Simulation summary

crystal, system, theory, remark, result
zinc-blende cadmium telluride, "P_{Te}–Ag_{Cd} center, charge +2, atom: Te with 1 P at 2.58 Å and 3 Cd at 2.86 to 2.96 Å, 2.6 Å from the defect", r2SCAN ΔSCF, "such values missed their lab check, which had only other elements", Te 3d core-level shift relative to the perfect crystal 1.01 eV; Te 3d initial-state CLS vs. defect-free bulk 1.08 eV; final-state contribution to the Te 3d core-level shift relative to the perfect crystal -0.07 eV
zinc-blende aluminum arsenide, "V_{As}–Te_{As} center, charge 0, atom: Te with 4 Al at 2.67 to 3.10 Å, part of the defect", r2SCAN ΔSCF, "such values missed their lab check, which had only other elements; one k-point can split like atoms by about 0.3 eV", "Te 3d XPS chemical shift vs. Te on the As site (q = +1) -0.57 eV; initial-state component of the Te 3d XPS chemical shift, referenced to tellurium substituting for arsenic in the +1 charge state -0.48 eV; final-state contribution to the Te 3d core-level shift relative to Te on the As site in charge state +1 -0.09 eV"